First-principles data

| Compound | System | Functional | Remark | Gibbs energy change ΔG for forming the prereaction complex from the separated reactants at 25 °C [kJ/mol] | ΔG‡(TS1) vs. separated reactants (Si–F formation, 25 °C) [kJ/mol] | Relative Gibbs energy of intermediate 1 (adduct, 25 °C, separated reactants = 0) [kJ/mol] | Relative free energy at 25 °C of the adduct formed as the second intermediate, with the sum of the isolated reactants set to zero [kJ/mol] | Free energy of the H-transfer transition state TS3 relative to the isolated reactants at 25 °C [kJ/mol] | G(INT3, adduct) − G(separated reactants) at 25 °C [kJ/mol] |
|---|---|---|---|---|---|---|---|---|---|
| aqueous cleavage of the Si-O bond of Si(OH)3-OB(OH)3⁻ (a cluster model of borosilicate glass) by HF with HCl | 3 further explicit waters, etchant at 1 mol/L, its parts already together, associative path | PBE0-D3(BJ)/SMD//B3LYP-D4 | this method missed its lab check | -33.8 | 17.0 | -3.6 | -13.5 | 8.7 | -4.2 |